Calculated properties

[PBE] GeZrO₄ [P4̄m2] (remark: doubtful): hole mass (harmonic mean over directions) = 1.633 m_e
[PBEsol] CaCu2O4 [I41/a] (remark: doubtful): hole mass (harmonic mean over directions) = 4.526 m_e
[r2SCAN] Y₂PF₃ [Cmmm] (remark: doubtful): hole mass (harmonic mean over directions) = 2.419 m_e
[PBEsol] Sr₂TiSnO₆ [P4/mmm] (remark: doubtful): hole mass (harmonic mean over directions) = 1.076 m_e
[GLLB-SC] Cs₂PtC₂ [P3̄m1], (101̄0) in-plane biaxial strain of -2.25% (remark: doubtful): hole mass (harmonic mean over directions) = 0.482 m_e
[r2SCAN] Ba₂ZrTiO₆ [P4/mmm], +1% [001] uniaxial strain (remark: doubtful): hole mass (harmonic mean over directions) = 1.274 m_e
[r2SCAN] PbI2, sheet: hole mass (harmonic mean over directions) = 1.268 m_e, mean in-plane Young's modulus of the sheet = 14.40 N/m
[LDA] Pb2SnTiO6 [P4/mmm]: hole mass (harmonic mean over directions) = 0.451 m_e
[PBE] zinc-blende cadmium selenide [F4̄3m]: hole mass (harmonic mean over directions) = 0.143 m_e, shear modulus (Hill average) = 15.34 GPa, Young's modulus (Hill average) = 41.38 GPa, elastic constant C11 = 57.44 GPa, elastic constant C12 = 39.65 GPa [measured: CdSe (F-43m): Young's modulus = 53 GPa (film, on GaSb (211)B substrate, nanoindentation); CdSe (P63mc): hole mass = 0.6 m_e, shear modulus = 15.3 GPa]
[PBE+D3(BJ)] AgSbO₂ [P4mm]: hole mass (harmonic mean over directions) = 0.652 m_e
[optB88-vdW] chalcopyrite zinc germanium phosphide [I4̄2d], +1.5% [001] uniaxial strain: hole mass (harmonic mean over directions) = 0.160 m_e [measured: unstrained ZnGeP2 (chalcopyrite, I-42d): hole mass = 0.5 m_e]
[r2SCAN] Si2CGe [I-42d], +1% biaxial strain in the (001) plane: hole mass (harmonic mean over directions) = 0.486 m_e, energy relative to the unstrained cell = 2.297 meV/atom, mean in-plane stress, positive in tension = 2.493 GPa
[LDA] ZnPbO₂ [P4mm] (remark: doubtful): hole mass (harmonic mean over directions) = 0.839 m_e
[r2SCAN+D4] CdInAlO₄ [R3m] (remark: doubtful: the differences between the cells may be largely numerical noise or rounding): hole mass (harmonic mean over directions) = 2.734 m_e
[r2SCAN] Al₄PAs₂Sb [Cm]: hole mass (harmonic mean over directions) = 0.269 m_e
[vdW-DF-cx] CsGeBrI₂ [Pmm2]: hole mass (harmonic mean over directions) = 0.075 m_e
[PBE] half-Heusler HfNiSi, (001) in-plane biaxial strain of +3%: hole mass (harmonic mean over directions) = 0.524 m_e, energy relative to the unstrained cell = 24.22 meV/atom, mean in-plane stress, positive in tension = 7.906 GPa
[PBE] YAlTaNbO₈ [P2], +1% [010] uniaxial strain: hole mass (harmonic mean over directions) = 1.855 m_e, energy relative to the unstrained cell = 0.418 meV/atom, uniaxial stress, positive in tension = 1.329 GPa
[PBEsol] Cs₂S₃ (dicesium trisulfide) [Cmc2₁], +3.6% [010]/[001] shear strain: hole mass (harmonic mean over directions) = 2.999 m_e, energy relative to the unstrained cell = 0.882 meV/atom, shear stress = 0.239 GPa
[WC] TiSiO₄ (titanium orthosilicate) [P2] (remark: doubtful): hole mass (harmonic mean over directions) = 2.157 m_e
[AM05] SnPtS4 [P-3m1]: hole mass (harmonic mean over directions) = 1.394 m_e
[PBE] GeSi₂N₄ [Pm], (100) in-plane biaxial strain of -1.5% (remark: doubtful): hole mass (harmonic mean over directions) = 8.326 m_e
[PBEsol] Sr2CaSn3O9 [P4/mmm], at 4.5 GPa (remark: doubtful): hole mass (harmonic mean over directions) = 0.995 m_e
[r2SCAN] Sc4InN5 [Immm]: hole mass (harmonic mean over directions) = 0.482 m_e